First-principles data

Si(100)-(2×1) with 0.5 ML OH and 0.5 ML H (one of each on every dimer, OH all on one side of the row), band of the symmetric Si-C stretch of CH3 bonded to Si (mixed with the symmetric Si-O stretch of O bonded to two Si; rock of CH3 bonded to Si; one mode per cell) at the reacting site after the step O-H* + SiMe3(NMe2) → O-SiMe3* + HNMe2, A_cell = 1.2 nm²
functional: rev-vdW-DF2
remark: the product may have lower forms
harmonic wavenumber: 633 cm-1

a-SiO₂ terminated by OH at an areal density of 4.1 nm⁻², band of the O-H stretch of hydrogen-bonded OH bonded to Si (one mode per cell) at the reacting site after the step O-H* + SiPh(OMe)3 → O-SiPh(OMe)2* + MeOH, A_cell = 1.5 nm²
functional: GGA-PBEsol
remark: such values missed their lab check in r2SCAN+rVV10; one small patch, and a learned potential made the glass; the product may have lower forms
harmonic wavenumber: 3278 cm-1

clean Si0.25Ge0.75(001)-2×1, band of the symmetric Si-Cl stretch of Cl bonded to Si (mixed with the Si-Si stretch of SiH bonded to two Cl and Si; one mode per cell) at the reacting site after the step SiH2Cl2(g) → SiHCl2* + H* (at the two atoms of one dimer (bare Si and bare Si)), A_cell = 2.5 nm²
functional: r2SCAN+rVV10
remark: the product may have lower forms
harmonic wavenumber: 534 cm-1

β-Si3N4 (P63/m), C on Si's site next to P on Si's site, charge 0, C1 symmetry, local vibrational mode: the 3rd highest of 4, mostly of atoms other than the defect's P and C, in a phonon gap
functional: r²SCAN
remark: its lab check passed, but had no case like this
harmonic wavenumber: 817 cm-1
harmonic wavenumber (¹⁵N in place of ¹⁴N at an N 1.46 Å from the defect's C): 804 cm-1

hydroxylated (0001) face of wurtzite-phase ZnO with bridging OH at an areal density of 5.6 nm⁻², band of the bend of OH bonded to three Zn (the lower in wavenumber of 2 such; one mode per cell) at the reacting site before the step O-H* + MoO2Cl2 → O-MoO2Cl* + HCl, A_cell = 1.1 nm²
functional: rev-vdW-DF2
remark: such values missed their lab check in r2SCAN+rVV10; the slab has an unscreened polarization field; less sure, as it couples to atoms that were held
harmonic wavenumber: 412 cm-1

a-HfO₂ terminated by OH at an areal density of 6.7 nm⁻², band of the Hf-O stretch of OH bonded to Hf (3 modes per cell), A_cell = 1.2 nm²
functional: GGA-PBEsol
remark: such values missed their lab check in r2SCAN+rVV10; one small patch, and a learned potential made the glass
harmonic wavenumber (intensity-weighted mean): 544 cm-1

gaseous Sb(NH2)⁺, doublet, cation of: amidoantimony
functional: ωB97X-D3(BJ)
harmonic wavenumber (mode 1 of 6 in ascending order): 648 cm-1
harmonic wavenumber (mode 2 of 6 in ascending order): 753 cm-1
harmonic wavenumber (mode 3 of 6 in ascending order): 766 cm-1
harmonic wavenumber (mode 4 of 6 in ascending order): 1578 cm-1
harmonic wavenumber (mode 5 of 6 in ascending order): 3530 cm-1
harmonic wavenumber (mode 6 of 6 in ascending order): 3632 cm-1

H-passivated Ge(100)-2×1 surface made up of H–Ge–Ge–H dimers, band of the rock of CH3 bonded to N (mixed with the antisymmetric N-C stretch of CH3 bonded to N; the 3rd highest in wavenumber of 3 such; one mode per cell) at the reacting site after the step Ge-H* + SiMe3(NMe2) → Ge-NMe2* + SiHMe3, A_cell = 1.3 nm²
functional: rev-vdW-DF2
remark: the product may have lower forms
harmonic wavenumber: 1036 cm-1

bare Ru(0001), band of the skeletal bend at N bonded to two C, Hf and Ru (the lower in wavenumber of 2 such; one mode per cell) at the reacting site after the step Hf(NMe2)4 → Hf(NMe2)3* + NMe2*, 1.0 nm² cell
functional: GGA-PBEsol
remark: such values missed their lab check in r2SCAN+rVV10; the product may have lower forms
harmonic wavenumber: 418 cm-1

gaseous CrO2Cl⁺, singlet, cation of: chlorodioxochromium
functional: ωB97X-D3(BJ)
harmonic wavenumber (mode 1 of 6 in ascending order): 223 cm-1
harmonic wavenumber (mode 2 of 6 in ascending order): 250 cm-1
harmonic wavenumber (mode 3 of 6 in ascending order): 429 cm-1
harmonic wavenumber (mode 4 of 6 in ascending order): 580 cm-1
harmonic wavenumber (mode 5 of 6 in ascending order): 1172 cm-1
harmonic wavenumber (mode 6 of 6 in ascending order): 1198 cm-1

4H-SiC, F–B complex (F_C–B_Si), 4H polytype, charge +2, Cs symmetry, local vibrational mode: the 2nd highest of 2, mostly of atoms other than the defect's B and F, in a phonon gap
functional: PBEsol at r2SCAN's lattice
remark: its lab check passed, but had no case like this
harmonic wavenumber: 679 cm-1

gaseous MgClBr⁻, doublet, anion of: bromochloromagnesium
functional: ωB97X-D3(BJ)
harmonic wavenumber (mode 1 of 3 in ascending order): 93 cm-1
harmonic wavenumber (mode 2 of 3 in ascending order): 282 cm-1
harmonic wavenumber (mode 3 of 3 in ascending order): 393 cm-1